* Sc at the Σ13 (431)[-111] symmetric tilt grain boundary in bcc Mo, one solute atom per 1.01 nm²: r²SCAN (remark: this method missed its lab check) E_seg at the most favorable segregation site, relative to a substitutional site in bulk Mo (negative if bound) -0.73 eV